[r²SCAN+rVV10] α-cristobalite SiO2(101) with 4.9 single silanols per nm², band of the O-H stretch of hydrogen-bonded OH bonded to Si (one mode per cell) at the reacting site before the step Y-O-H* + HfCl4 → Y-O-HfCl3* + HCl (earlier: YCp3 binds at O-H and loses Cp as CpH, then H2O replaces the grafted group's Cp with OH, releasing CpH (twice)), 1.6 nm² cell (remark: such values missed their lab check in r2SCAN+rVV10; one OH had gained or lost an atom beforehand, which the equation doesn't show; noisy force constants): harmonic wavenumber = 3672 cm-1, harmonic wavenumber with D in place of H = 2675 cm-1
[GGA-PBEsol] layered hexagonal (held flat) GaN with Sr on 8.33% of the cation sites and Si on 8.33% of the cation sites, stress-free, one quasi-random Ga40Sr4Si4N48 cell (remark: not checked against measurements): energy relative to the wurtzite phase = 422.4 meV per formula unit
[r²SCAN] O interstitial in a Mo(110)/monoclinic HfO2(010)/Mo(110) stack, m-HfO2, interface 1, distance to outer electrode plane 6.2 Å, defect density 9.4×10¹³/cm² (remark: one site in one model; the defect moves or rebonds away from this site): number of Bader electrons that the electrode gains from the defect = -0.76, Bader charge of the O atom = -1.34 e, length of the O atom's shortest bond, to Hf = 2.060 Å
[HSE] monoclinic HfO2 in P21/c, Al on Hf's site next to Al on Hf's site, net spin 1 μB at charge -1 and 0 μB at charge -2, in a metastable form at charge -2 (remark: one charge is never the lowest (negative U); one vibration describes it poorly; such values missed their lab check): effective phonon energy (charge -1, along the -1/-2 configuration coordinate) = 36 meV, Huang Rhys factor (charge -2, from the geometry of charge -1) = 40, effective phonon energy (charge -2, along the -1/-2 configuration coordinate) = 45 meV, emission width at 0 K (electron capture at charge -1) = 0.51 eV
[ωB97M(2) with measured sublimation enthalpies and rev-vdW-DF2's formation energy of the solid] reaction TiF4(g) + Si3H8(g) → TiSi2(s) + SiF4(g) + 4 H2(g) (remark: the same calculation in ωB97M-V missed its lab check): reaction enthalpy at 298 K = -2.62 eV
[optB86b-vdW on r²SCAN geometries] zirconium disilicide in Cmcm, #63, neutral Va(Zr), chemical-potential range limited by precipitation of the pure elements or by vacancies forming spontaneously, without other compounds as competing phases (remark: not checked against measurements): formation energy (Zr-rich) = 3.44 eV, formation energy (Si-rich) = 1.43 eV
[DD-r²SCAN + one-dimensional multiphonon theory with HSE06 coupling] wurtzite gallium(III) nitride, F(N)-As(N), spin magnetic moments of 0 and 1 μB in charge states +2 and +1, respectively, metastable in charge state +2 (remark: one charge is never the lowest (negative U); one vibration describes it poorly; such values missed their lab check badly, and real capture can be far faster): direct multiphonon capture cross-section at 300 K (hole capture at charge +1) = 1.2e-21 cm²
[r²SCAN on r²SCAN+rVV10 geometries] bare (10-10) face of AlN, surface Al atom (bonded to H and 3 N; 0.1 Å above the adsorbate-free surface's top heavy atom; one of 2 alike) beside reacted trisilylamine (split into H7NSi3 (on N) and 2 × H (on Al)), coverage = 1.08/nm2 (remark: other products may be lower): Bader charge of Al (ground state) = 2.36 e, Bader charge of Al (with the core hole, counting its charge) = 2.53 e
[rev-vdW-DF2] bare Cu2O(111), ordered monolayer of the carboxylic acid C8H8O2 (R-COOH → RCOO* + H*, R = benzyl, H* on a surface anion), 4.84 molecules per nm², 3 per cell (remark: this kind of calculation missed its lab check; such tilts were far too large; a non-stoichiometric surface may be more stable; not every molecule is bonded to the surface; protons moved, so the layer isn't quite the equation's product; includes a rearrangement of the surface): mean tilt of the tails from the surface normal = 24 degrees
[PBE0-D3(BJ)/SMD//B3LYP-D4] hydrolysis of the Si–O bond in the SiO2 cluster model Si(OSiH3)F2-OSiH3 by H2O in aqueous solution, associative mechanism, in pure water, 6 extra water molecules treated explicitly (remark: this method missed its lab check): Gibbs energy barrier at 25 °C (largest rise from the reactants or any minimum reached first) = 45.1 kJ/mol, log10 of the Eyring rate per bond in s⁻¹ (25 °C, in pure water) = 4.9
[vdW-DF2] MoCl5 on clean Pd(111), not dissociated, surface concentration 0.95E14 cm-2: shortest bond from adsorbate Mo to surface Pd = 2.58 Å
[rev-vdW-DF2] a-InGaZnO4 surface at a coverage of 6.9 OH/nm², band of the Ga-O stretch of OH bonded to Ga (2 modes per cell) at the reacting site after the step O-HfCl3* + H2O → O-HfCl2(OH)* + HCl (earlier: HfCl4 binds at O-H and loses Cl as HCl), 1.2 nm² surface cell (remark: such values missed their lab check in r2SCAN+rVV10; one small patch, and a learned potential made the glass; other bonds also changed, which the equation doesn't show; the product may have lower forms): harmonic wavenumber (intensity-weighted mean) = 613 cm-1